CH2CH2OH adsorbed on the Ru(0001) surface with 1.9 preadsorbed Cp ligands per nm², surface cell area 1.59 nm²
functional: r2SCAN+rVV10//rev-vdW-DF2
remark: the same calculation in rev-vdW-DF2 missed its lab check on clean surfaces; the clean surface's cell may differ in width
coverage-induced change in adsorption energy from the clean surface (positive if weaker): 0.17 eV

SiH3SiH2SiH2 adsorbed on the CH3O-precovered Si-terminated TaSi2(10-12) surface (7.9 CH3O/nm²), surface cell area 1.53 nm²
functional: optB88-vdW//rev-vdW-DF2
remark: the same calculation in rev-vdW-DF2 missed its lab check on clean surfaces; the surface itself rearranges; the layer rearranges into a lower form than its reference; an adsorbed state may be short-lived; the layer has a lower arrangement that the search missed; the search may have missed a lower arrangement of the layer; may include a further rebuilding of the surface
coverage-induced change in adsorption energy from the clean surface (positive if weaker): 1.11 eV

Al(CH3)2Cl(ads) on (Al,Sc)-terminated Al3Sc(111) with preadsorbed Al (16.4 nm⁻²), surface cell area 1.16 nm²
functional: rev-vdW-DF2
remark: this method missed its lab check on clean surfaces; the surface itself rearranges; an adsorbed state may be short-lived; it binds differently on the clean surface
coverage-induced change in adsorption energy from the clean surface (positive if weaker): 0.02 eV

HCOOH adsorbed on Ir(111) precovered with 1.2 (EtCp) per nm², 1.61 nm² cell
functional: rev-vdW-DF2
remark: this method missed its lab check on clean surfaces; the clean surface's cell may differ in width
coverage-induced change in adsorption energy from the clean surface (positive if weaker): 0.10 eV

CHOH adsorbed on the MeCp-precovered Rh(111) surface (1.9 MeCp/nm²), surface cell area 1.57 nm²
functional: r2SCAN+rVV10//rev-vdW-DF2
remark: the same calculation in rev-vdW-DF2 missed its lab check on clean surfaces; the slab's lower magnetic state isn't used; the clean surface's cell may differ in width
coverage-induced change in adsorption energy from the clean surface (positive if weaker): 0.03 eV

SiH3 adsorbed on Si-terminated MnP-type RhSi(011) (axes b < a < c) precovered with 4.4 CH2CHCH2 per nm², 1.58 nm² cell
functional: rev-vdW-DF2
remark: this method missed its lab check on clean surfaces; an adsorbed state may be short-lived
coverage-induced change in adsorption energy from the clean surface (positive if weaker): 0.37 eV

MoCl4* on O-precovered Mo(321), 10.8 O nm⁻², surface cell area 1.11 nm²
functional: optB88-vdW//rev-vdW-DF2
remark: the same calculation in rev-vdW-DF2 missed its lab check on clean surfaces; the layer rearranges into a higher form than its reference, and a lower one may exist; it may split as it lands; an adsorbed state may be short-lived
coverage-induced change in adsorption energy from the clean surface (positive if weaker): 2.27 eV

SiH2I2 adsorbed on Ni-terminated δ-Ni2Si(100) (axes b < a < c) precovered with 5.7 Cl per nm², 1.05 nm² cell
functional: r2SCAN+rVV10//rev-vdW-DF2
remark: the same calculation in rev-vdW-DF2 missed its lab check on clean surfaces; an adsorbed state may be short-lived; it may split as it lands; an adsorbate has partly split
coverage-induced change in adsorption energy from the clean surface (positive if weaker): 1.20 eV

SiH3SiH2SiH2 adsorbed on Co/Si-terminated CoSi(100) precovered with 3.4 CH2CHCH2 per nm², 1.17 nm² cell
functional: rev-vdW-DF2
remark: this method missed its lab check on clean surfaces; the layer rearranges into a higher form than its reference, and a lower one may exist; an adsorbate has partly split; an adsorbed state may be short-lived
coverage-induced change in adsorption energy from the clean surface (positive if weaker): 2.15 eV

AlH(CH3) adsorbed on Al-terminated RuAl(100) precovered with 1.9 chd per nm², 1.61 nm² cell, chd: 1,3-cyclohexadiene
functional: RPBE//rev-vdW-DF2
remark: the same calculation in rev-vdW-DF2 missed its lab check on clean surfaces; the clean surface's cell may differ in width
coverage-induced change in adsorption energy from the clean surface (positive if weaker): 0.00 eV

atomic H adsorbed on Al/Ni-terminated NiAl(110) precovered with 3.0 (EtCp) per nm², surface cell area 1.64 nm²
functional: RPBE//rev-vdW-DF2
remark: the same calculation in rev-vdW-DF2 missed its lab check on clean surfaces; the clean surface's cell may differ in width
coverage-induced change in adsorption energy from the clean surface (positive if weaker): -0.05 eV

Co(tmeda)Cl2 adsorbed on Si-terminated CoSi2(111) precovered with 5.4 CH3 per nm², 1.49 nm² cell, tmeda: tetramethylethylenediamine
functional: rev-vdW-DF2
remark: this method missed its lab check on clean surfaces; the surface itself rearranges; an adsorbed state may be short-lived; the clean surface was searched harder than the layer
coverage-induced change in adsorption energy from the clean surface (positive if weaker): 0.25 eV

CH4 adsorbed on Al-terminated Al3Ta(110) precovered with 17.9 Ta per nm², 1.4 nm² cell
functional: r2SCAN+rVV10//rev-vdW-DF2
remark: the same calculation in rev-vdW-DF2 missed its lab check on clean surfaces; it binds differently on the clean surface
coverage-induced change in adsorption energy from the clean surface (positive if weaker): -0.29 eV

SiH3CH3 adsorbed on Si-terminated Mo3Si(110) precovered with 17.7 Si per nm², 1.35 nm² cell
functional: rev-vdW-DF2
remark: this method missed its lab check on clean surfaces; the search may have missed a lower arrangement of the layer; it binds differently on the clean surface
coverage-induced change in adsorption energy from the clean surface (positive if weaker): 0.99 eV

SiH2Cl2* on CsCl-structured RuSi(110), Ru/Si-terminated, precovered with 12.3 O nm⁻², surface cell area 0.97 nm²
functional: RPBE//rev-vdW-DF2
remark: the same calculation in rev-vdW-DF2 missed its lab check on clean surfaces; the surface itself rearranges; it may split as it lands; an adsorbed state may be short-lived; the layer has a lower arrangement that the search missed; the search may have missed a lower arrangement of the layer; may include a further rebuilding of the surface; it binds differently on the clean surface
coverage-induced change in adsorption energy from the clean surface (positive if weaker): 1.01 eV

SiH4 adsorbed on Si-terminated NbSi2(10-12) precovered with 9.1 Cl per nm², 1.53 nm² cell
functional: rev-vdW-DF2
remark: this method missed its lab check on clean surfaces; the surface itself rearranges; an adsorbed state may be short-lived; the layer has a lower arrangement that the search missed; the search may have missed a lower arrangement of the layer; may include a further rebuilding of the surface; it binds differently on the clean surface
coverage-induced change in adsorption energy from the clean surface (positive if weaker): 0.59 eV

HI* on Si-terminated PtSi(011) (b < a < c) at a preadsorbed I coverage of 6.3 nm⁻², surface cell area 1.58 nm²
functional: r2SCAN+rVV10//rev-vdW-DF2
remark: the same calculation in rev-vdW-DF2 missed its lab check on clean surfaces; the surface itself rearranges; an adsorbed state may be short-lived
coverage-induced change in adsorption energy from the clean surface (positive if weaker): 0.03 eV

Ti(N(CH3)2)2Cl2 adsorbed on Al-terminated γ-TiAl(110) precovered with 3.7 N(CH3)2 per nm², surface cell area 1.37 nm²
functional: RPBE//rev-vdW-DF2
remark: the same calculation in rev-vdW-DF2 missed its lab check on clean surfaces; it binds differently on the clean surface
coverage-induced change in adsorption energy from the clean surface (positive if weaker): 0.99 eV

SiH4 adsorbed on (111)-oriented, Ni/Si-terminated NiSi after prior adsorption of 1.7 CH2CHCH2 per nm², surface cell area 1.16 nm²
functional: rev-vdW-DF2
remark: this method missed its lab check on clean surfaces; it may split as it lands; it binds differently on the clean surface
coverage-induced change in adsorption energy from the clean surface (positive if weaker): -0.02 eV

Si3H8 adsorbed on Si-terminated tetragonal MoSi2(112) precovered with 2.4 (CH3)3CN per nm², 1.65 nm² cell
functional: rev-vdW-DF2
remark: this method missed its lab check on clean surfaces; the clean surface's cell may differ in width
coverage-induced change in adsorption energy from the clean surface (positive if weaker): 0.14 eV

AlH(CH3) on the Al/Ir-terminated (110) surface of IrAl at an initial Cl coverage of 7.8 atoms nm⁻², surface cell area 1.02 nm²
functional: rev-vdW-DF2
remark: this method missed its lab check on clean surfaces; the layer rearranges into a higher form than its reference, and a lower one may exist; a bond is so stretched that an adsorbate may be little more than its pieces
coverage-induced change in adsorption energy from the clean surface (positive if weaker): 0.28 eV